Calculated properties

amorphous Al₂O₃ with 7.2 OH/nm², full inhibitor layer of pyrrole (bound by pyrrole + OH* → C4H4N* + H2O), 1.11 nm² cell, 2.7 molecules per nm² by r²SCAN+rVV10 (remark: one patch of a glass that a learned potential made; sensitive to the site; the slab has a lower form; this layer may not form) => mean length of the N-Al bonds to the surface 1.89 Å, mean Bader charge of a molecule's largest adsorbed fragment -0.82 e, change in the cell's dipole moment from the uninhibited surface (positive if its positive end points outward) -0.41 e Å